polar o-phase (Pca21) ZrO2 (011) film with 12 layers of metal ions and vacuum on both sides, polar axis [001], adsorbed species: OH⁻ (positive face) and H⁺ (negative face), 1 each per 38 Å² by PBEsol on r2SCAN+rVV10 geometries (remark: not checked against measurements; rough, as the bare film leaves this phase) -> ΔE_rxn per pair of charges added to the faces (clean-slab reference, H2O consumed, exothermic if negative) -0.994 eV
pentatitanium trisilicide (Ti5Si3) [P63/mcm], vacancy-mediated tungsten diffusion, substitutional on the Ti site, paired with V_Ti by r2SCAN -> magnetic moment of the tungsten atom in the minimum-energy configuration 0.0 μ_B, ground-state relaxation volume -7.2 Å³, nearest tungsten-titanium separation in the lowest-energy state 2.56 angstrom, nearest tungsten-silicon separation in the lowest-energy state 2.60 angstrom
Hf(MeCp)2Me(OMe) adsorbed on α-cristobalite SiO2(101) with 2.4 OSiMe3 and 2.4 OH per nm², 0.61 intact molecules per nm² by HSE06-D3//r2SCAN+rVV10 (remark: not checked against measurements; one of several forms of this termination) -> adsorption energy (negative if bound) -0.81 eV
the reaction N(CH3)2* + H2O* → HN(CH3)2* + OH* on Mo(321) by RPBE//rev-vdW-DF2 -> activation energy Ea (reference: reactants adsorbed separately) 0.68 eV
bare Ru(0001), ordered monolayer of the alcohol C4H10O (R-OH → RO* + ½ H2, R = butyl), 3.97 molecules per nm², 1 per cell by r2SCAN+rVV10 on rev-vdW-DF2 geometries (remark: this kind of calculation missed its lab check; such changes were mostly too negative) -> work-function modification Δϕ due to the coating -1.92 eV
the reaction Al(CH3CH(CH2)CH3)2Cl* → Al(CH3CH(CH2)CH3)Cl* + CH3CH(CH2)CH3* on Al-terminated θ-CuAl2(001) by harmonic transition-state theory on r2SCAN+rVV10//rev-vdW-DF2 (remark: the same calculation in rev-vdW-DF2 missed its lab check on barriers) -> log10(k1/s⁻¹), forward step, T = 200 °C 7.3, log10(k1/s⁻¹), forward step, T = 300 °C 8.2, log10(k1/s⁻¹), forward step, T = 400 °C 8.8, log10 of the reverse rate coefficient in s⁻¹ per surface site at 300 °C, for unit coverages of the reacting species 7.6, log10 of the reactive sticking probability at 300 °C 0.0
gas-phase silylation reaction InCl3 + Si2H6 → In(SiH3)Cl2 + SiH3Cl by ωB97M-V//ωB97X-D3(BJ) (remark: not checked against measurements) -> ΔH of reaction at 298 K -38.8 kJ/mol, Gibbs free energy change for the reaction at 100 °C and 1 bar -44.3 kJ/mol, Gibbs free energy change for the reaction at 200 °C and 1 bar -45.2 kJ/mol, Gibbs free energy change for the reaction at 300 °C and 1 bar -46.0 kJ/mol, Gibbs free energy change for the reaction at 400 °C and 1 bar -46.6 kJ/mol
S at the Σ17 (410)[001] symmetric tilt grain boundary in fcc Cu, substitutional (Cu replaced), solute loading 3.79 atoms per nm² by LAK + Landauer transport (remark: the same calculation in r2SCAN missed its lab check on pure metals' clean boundaries; may not be converged) -> change in specific resistance relative to the clean grain boundary 0.547 fΩ m², specific resistance 0.680 fΩ m², mean electron reflection probability 43.5 %, conductance per area from the Landauer formula 0.6399 ×10¹⁵ S/m²